Task: estimate the r2SCAN+D4+SOC result for CuPt-type Ga2SbAs (remark: doubtful).
Answer: density of states within about 0.2 eV of the Fermi level 0.012 states/eV per atom